First-principles data

We ran r2SCAN+rVV10 on ordered PbI0.75Br1.25 (space group P3m1) and found that its average volume of lead atoms by Bader partitioning is 26.0 Å^3, its average volume of iodine atoms by Bader partitioning is 48.6 Å^3 and its average volume of bromine atoms by Bader partitioning is 39.8 Å^3.
We ran r2SCAN on β-ThNi2P2 and found that its interband ε2 averaged over 800–2500 nm is 25.
When Ag1 La6 Te5 (space group C2/m) is calculated with r2SCAN+rVV10, the average volume of silver atoms by Bader partitioning is 39.1 Å^3, the average volume of lanthanum atoms by Bader partitioning is 24.9 Å^3 and the average volume of tellurium atoms by Bader partitioning is 42.2 Å^3.
We ran r2SCAN shifted to the HSE06 gap on Mg6GeO8 (space group Fm-3m) and found that its long-wavelength limit of the optical refractive index n∞ is 1.70, its electronic part of the relative permittivity (εel) is 2.88, its RI at 589 nm is 1.71, its Abbe number Vd is 65, its lowest photon energy with direct absorption coefficient α_dir ≥ 1 μm⁻¹ is 6.19 eV and its calculated onset–gap separation (E_onset − E_gap) is 0.01 eV.
When N8 Sc5 Zr3 (space group R-3m) is calculated with r2SCAN (remark: metallic, and in good metals electrons carry most of the heat), the electronic thermal conductivity LσT at 300 K (Wiedemann–Franz) is 62 W m-1 K-1, the bulk-to-shear modulus ratio is 1.33, the longitudinal speed of sound is 9.21 km s⁻¹, the transverse speed of sound is 5.64 km s⁻¹, the average sound velocity is 6.22 km s⁻¹, the θ_Debye is 818 K and the κph,min is 2.2 W m-1 K-1.
We ran r2SCAN on Ba3 Pd3 Sn2 (space group Pnma) and found that its Ba 5d PDOS at EF (states/eV/Ba atom) is 0.50, its Pd 4d PDOS at EF (states/eV/Pd atom) is 0.16, its Sn 5s PDOS at EF (states/eV/Sn atom) is 0.026 and its Sn 5p PDOS at EF (states/eV/Sn atom) is 0.52.
When Cl8 Li1 Pu3 (space group R-3m) is calculated with r2SCAN+rVV10, the Js is 0.65 T and the P(EF) is 100 %.
We ran r2SCAN+rVV10 on Ce2 Cs2 Se6 Zr1 (space group C2/m) and found that its maximum spin moment within an atomic sphere is 1.01 Bohr magnetons.
When AgF2 (silver(II) fluoride) (space group Cmce) is calculated with r2SCAN, the mean Bader charge on silver atoms is 1.29 e and the mean Bader charge on fluorine atoms is -0.64 e.
When As2 Ba1 Sr1 Zn1 (space group Cmc21) is calculated with r2SCAN+rVV10, the energy offset between the first and second valence bands is 0.08 eV.
We ran r2SCAN on F1 Ir1 La1 P1 (space group P4/nmm) and found that its absorption cross section per unit volume of a small sphere in water from 400 to 700 nm is 11 μm²/μm³ and its absorption cross section per unit volume of a small sphere in water from 700 to 1350 nm is 3.9 μm²/μm³.
We ran r2SCAN on La7In3 (space group Immm) and found that its number of electrons in occupied 5d states per La atom is 2.2, its centroid of the occupied La 5d PDOS (EF = 0) is -1.15 eV, its number of electrons in occupied 4f states per La atom is 0.1, its centroid of the occupied La 4f PDOS (EF = 0) is -0.77 eV, its number of electrons in occupied 5s states per In atom is 1.2 and its centroid of the occupied In 5s PDOS (EF = 0) is -5.21 eV.
When ordered GeTe0.2Se0.8 (space group C2/m) is calculated with r2SCAN, the compression modulus is 52 GPa.
When Ag2 F6 Ni1 Pd1 (space group P-1) is calculated with r2SCAN+U, the hole mass along an axis tilted 14° from [10−1] is 2.3 m0, the hole effective mass mh* at 26° from the (100) normal is 13 m0 and the hole effective mass at 9° from the b axis is 28 m0.
We ran r2SCAN on Fe1 Ir1 Ni2 (space group Pmmn) and found that its average volume of iron atoms by Bader partitioning is 9.7 Å^3, its average volume of nickel atoms by Bader partitioning is 10.6 Å^3 and its average volume of iridium atoms by Bader partitioning is 17.0 Å^3.
When SrNpZrO6 (space group P-31c) is calculated with r2SCAN, the electron DOS effective mass is 16 m0, the CB effective density of states at 300 K is 1.6e+21 cm^-3, the energy difference from the first conduction band to the next with the same spin is 0.00 eV, the ΔE from CBM to opposite-spin CBM is 0.08 eV, the density-of-states mass md* for holes is 29 m0 and the effective density of states at the valence band edge at 300 K is 4e+21 cm^-3.
We ran r2SCAN + SOC on Ba3 N2 O5 Pa2 (space group I4/mmm) and found that its spin splitting of the valence band is 0.00 meV, its VB spin-splitting coefficient α is 0.00 eV Å, its spin splitting of the conduction band is 0.00 meV and its CB spin-splitting coefficient α is 0.00 eV Å.
We ran r2SCAN+rVV10 shifted to the HSE06 gap on P6 Sr3 Tm2 U1 (space group C2/m) and found that its long-wavelength limit of the optical refractive index n∞ is 3.32, its electronic part of the relative permittivity (εel) is 11.0, its RI at 589 nm is 3.84, its long-wavelength birefringence is 0.257, its birefringence at 589 nm is 0.548 and its lowest photon energy with direct absorption coefficient α_dir ≥ 1 μm⁻¹ is 1.44 eV.
We ran r2SCAN+rVV10 on AlAsO3 (space group R-3) and found that its bulk-to-shear modulus ratio is 1.52, its longitudinal speed of sound is 5.15 km s⁻¹, its transverse speed of sound is 3.05 km s⁻¹, its average sound velocity is 3.38 km s⁻¹, its θ_Debye is 435 K and its κph,min is 1.2 W m-1 K-1.
When Au6 Ca3 Cu1 Ge4 (space group Imm2) is calculated with r2SCAN, the average volume of calcium atoms by Bader partitioning is 13.3 Å^3, the average volume of copper atoms by Bader partitioning is 13.0 Å^3, the average volume of gold atoms by Bader partitioning is 23.6 Å^3 and the average volume of germanium atoms by Bader partitioning is 19.6 Å^3.
When Ga2 Sc5 Sn1 (space group I4/mcm) is calculated with r2SCAN, the second-order elastic constant C11 is 154 GPa, the second-order elastic constant C12 is 27.7 GPa, the second-order elastic constant C13 is 60.2 GPa, the second-order elastic constant C33 is 91.1 GPa, the second-order elastic constant C44 is 64.0 GPa and the second-order elastic constant C66 is 50.1 GPa.
We ran r2SCAN on Ba2 O6 Sr1 Tc1 (space group P21/c) and found that its magnetic moment per atom is 0.10 μB per atom.
We ran r2SCAN on YRuRhSn (space group F-43m) and found that its Y 4d PDOS at EF (states/eV/Y atom) is 0.065, its Ru 4d PDOS at EF (states/eV/Ru atom) is 0.19, its Rh 4d PDOS at EF (states/eV/Rh atom) is 0.12, its Sn 5s PDOS at EF (states/eV/Sn atom) is 0.001 and its Sn 5p PDOS at EF (states/eV/Sn atom) is 0.047.
When Al1 Fe1 Hf1 (space group Imma) is calculated with r2SCAN, the Hf-site μ_spin magnitude (incl. SOC) is 0.41 Bohr magnetons, the Fe-site μ_spin magnitude (incl. SOC) is 2.30 Bohr magnetons and the total spin mag. moment incl. SO coupling is 1.42 μB per formula unit.